[r2SCAN on PBEsol geometries] RuAl in Pm-3m, randomly placed S atoms on Al sites, 11.8 per 100 lattice sites, or 24% of the Al sites: approximate Ru share of the projected DOS at the Fermi level = 94 %, approximate Al share of the projected DOS at the Fermi level = 1 %, approximate S share of the projected DOS at the Fermi level = 4 %